Simulation summary

HSE predicts that trigonal GeInO$_{6}$Ru in P312 has a calculated band gap of 2.25 eV.
r²SCAN predicts that rhombohedral Mn$_{3}$NiTaZr in R3m has a calculated band gap of 0.00 eV.
r2SCAN+U gives rhombohedral CrLiO$_{6}$Tc$_{2}$ in R3 a calculated band gap of 1.44 eV.
r²SCAN gives monoclinic GeO$_{3}$Y in P2$_{1}$/c a calculated band gap of 3.59 eV.